wurtzite ZnO with 66.7% Mg on the cation sublattice, (0001) epitaxial film, +2% biaxial strain, alloy modeled by one Mg32Zn16O48 SQS by LDA (remark: the same calculation in r2SCAN+rVV10 missed its lab check) → high-frequency relative permittivity ε∞ perpendicular to c 3.43, electronic dielectric constant along [0001] 3.54
wurtzite GaN with 4.17% Gd on the cation sublattice, fully relaxed Ga46Gd2N48 supercell, one special quasi-random structure by LDA (remark: the same calculation in r2SCAN+rVV10 missed its lab check) → high-frequency relative permittivity ε∞ perpendicular to c 5.82, electronic dielectric constant along [0001] 5.97
wurtzite Al0.75Sc0.25N with Zr on 6.25% of the cation sites and compensating vacancies on 2.08% of the cation sites, (0001) film at +2% biaxial strain, one quasi-random Al32Sc12Zr3N48 cell by r²SCAN+rVV10 (remark: this method missed its lab check) → high-frequency relative permittivity ε∞ perpendicular to c 5.08, electronic dielectric constant along [0001] 5.41
wurtzite GaN with Mg on 8.33% of the cation sites and Zr on 8.33% of the cation sites, (0001) film at +2% biaxial strain, one quasi-random Ga40Mg4Zr4N48 cell by PBEsol (remark: the same calculation in r2SCAN+rVV10 missed its lab check) → high-frequency relative permittivity ε∞ perpendicular to c 6.26, electronic dielectric constant along [0001] 6.39
wurtzite Al0.67Sc0.33N with 16.7% B on the cation sublattice, (0001) epitaxial film, -3% biaxial strain, alloy modeled by one Al24Sc16B8N48 SQS by r²SCAN+rVV10 (remark: this method missed its lab check) → high-frequency relative permittivity ε∞ perpendicular to c 5.32, electronic dielectric constant along [0001] 5.37
wurtzite Zn0.67Mg0.33O with 4.17% Ca on the cation sublattice, fully relaxed Zn30Mg16Ca2O48 supercell, one special quasi-random structure by PBEsol (remark: the same calculation in r2SCAN+rVV10 missed its lab check) → high-frequency relative permittivity ε∞ perpendicular to c 4.03, electronic dielectric constant along [0001] 4.12
wurtzite Al0.67Sc0.33N with 8.33% Ga on the cation sublattice, fully relaxed Al28Sc16Ga4N48 supercell, one special quasi-random structure by r2SCAN (remark: the same calculation in r2SCAN+rVV10 missed its lab check) → high-frequency relative permittivity ε∞ perpendicular to c 5.04, electronic dielectric constant along [0001] 5.28
wurtzite ZnO with 16.7% Mg on the cation sublattice, (0001) epitaxial film, +1% biaxial strain, alloy modeled by one Zn40Mg8O48 SQS by r2SCAN (remark: the same calculation in r2SCAN+rVV10 missed its lab check) → high-frequency relative permittivity ε∞ perpendicular to c 3.95, electronic dielectric constant along [0001] 3.99
wurtzite AlN with 16.7% La on the cation sublattice, (0001) epitaxial film, 0% biaxial strain, alloy modeled by one Al40La8N48 SQS by r²SCAN+rVV10 (remark: this method missed its lab check) → high-frequency relative permittivity ε∞ perpendicular to c 5.13, electronic dielectric constant along [0001] 5.25
wurtzite GaN with 16.7% B on the cation sublattice, (0001) epitaxial film, -2% biaxial strain, alloy modeled by one Ga40B8N48 SQS by PBEsol (remark: the same calculation in r2SCAN+rVV10 missed its lab check) → high-frequency relative permittivity ε∞ perpendicular to c 5.63, electronic dielectric constant along [0001] 6.12
wurtzite ZnO in which Na replaces 4.17% of the cations and 2.08% of the O sites are left vacant for charge compensation, fully relaxed Zn46Na2O47 supercell, one special quasi-random structure by PBEsol (remark: the same calculation in r2SCAN+rVV10 missed its lab check) → high-frequency relative permittivity ε∞ perpendicular to c 5.21, electronic dielectric constant along [0001] 5.21
wurtzite Al0.75Sc0.25N with 8.33% B on the cation sublattice, (0001) epitaxial film, +3% biaxial strain, alloy modeled by one Al32Sc12B4N48 SQS by r²SCAN+rVV10 (remark: this method missed its lab check) → high-frequency relative permittivity ε∞ perpendicular to c 4.95, electronic dielectric constant along [0001] 5.16
cerium-doped wurtzite Zn0.67Mg0.33O (2.08% of the cation sites) with 2.08% compensating cation vacancies, fully relaxed Zn30Mg16CeO48 supercell, one special quasi-random structure by HSE06 (remark: the same calculation in r2SCAN+rVV10 missed its lab check) → high-frequency relative permittivity ε∞ perpendicular to c 3.37, electronic dielectric constant along [0001] 3.44
indium-doped wurtzite AlN, 25% of cation sites, column-ordered along the c direction, fully relaxed Al36In12N48 supercell by r²SCAN+rVV10 (remark: this method missed its lab check) → high-frequency relative permittivity ε∞ perpendicular to c 4.80, electronic dielectric constant along [0001] 5.00
wurtzite AlN with 20.8% Sc on the cation sublattice, fully relaxed Al38Sc10N48 supercell, one special quasi-random structure by HSE06 (remark: the same calculation in r2SCAN+rVV10 missed its lab check) → high-frequency relative permittivity ε∞ perpendicular to c 4.52, electronic dielectric constant along [0001] 4.71
wurtzite Al0.75Sc0.25N with 8.33% Y on the cation sublattice, (0001) epitaxial film, -3% biaxial strain, alloy modeled by one Al32Sc12Y4N48 SQS by r²SCAN+rVV10 (remark: this method missed its lab check) → high-frequency relative permittivity ε∞ perpendicular to c 5.03, electronic dielectric constant along [0001] 5.19
wurtzite GaN with 25% Yb on the cation sublattice, fully relaxed Ga36Yb12N48 supercell, one special quasi-random structure by r2SCAN (remark: the same calculation in r2SCAN+rVV10 missed its lab check) → high-frequency relative permittivity ε∞ perpendicular to c 5.72, electronic dielectric constant along [0001] 5.84
wurtzite-type AlN with calcium substituted on 16.7% and silicon on 16.7% of the cation sites, (0001) epitaxial film, +3% biaxial strain, alloy modeled by one Al32Ca8Si8N48 SQS by LDA (remark: the same calculation in r2SCAN+rVV10 missed its lab check) → high-frequency relative permittivity ε∞ perpendicular to c 4.90, electronic dielectric constant along [0001] 4.97
Si/C co-substituted wurtzite Al0.67Sc0.33N (2.08% of cation sites Si, 2.08% of anion sites C), fully relaxed Al31Sc16SiCN47 supercell, one special quasi-random structure by LDA (remark: the same calculation in r2SCAN+rVV10 missed its lab check) → high-frequency relative permittivity ε∞ perpendicular to c 5.43, electronic dielectric constant along [0001] 5.77
wurtzite Al0.67Sc0.33N with Ga on 16.7% of the cation sites, (0001) film at -1% biaxial strain, one quasi-random Al24Sc16Ga8N48 cell by r²SCAN+rVV10 (remark: this method missed its lab check) → high-frequency relative permittivity ε∞ perpendicular to c 5.14, electronic dielectric constant along [0001] 5.36
wurtzite GaN with La on 33.3% of the cation sites, (0001) film at +2% biaxial strain, one quasi-random Ga32La16N48 cell by PBEsol (remark: the same calculation in r2SCAN+rVV10 missed its lab check) → high-frequency relative permittivity ε∞ perpendicular to c 7.66, electronic dielectric constant along [0001] 7.52
wurtzite-type AlN with zinc substituted on 8.33% and zirconium on 8.33% of the cation sites, (0001) epitaxial film, 0% biaxial strain, alloy modeled by one Al40Zn4Zr4N48 SQS by r²SCAN+rVV10 (remark: this method missed its lab check) → high-frequency relative permittivity ε∞ perpendicular to c 4.70, electronic dielectric constant along [0001] 4.97
wurtzite Al0.67Sc0.33N with La on 8.33% of the cation sites, (0001) film at -2% biaxial strain, one quasi-random Al28Sc16La4N48 cell by r2SCAN (remark: the same calculation in r2SCAN+rVV10 missed its lab check) → high-frequency relative permittivity ε∞ perpendicular to c 5.44, electronic dielectric constant along [0001] 5.54
wurtzite AlN with 8.33% La on the cation sublattice, (0001) epitaxial film, 0% biaxial strain, alloy modeled by one Al44La4N48 SQS by r²SCAN+rVV10 (remark: this method missed its lab check) → high-frequency relative permittivity ε∞ perpendicular to c 4.67, electronic dielectric constant along [0001] 4.82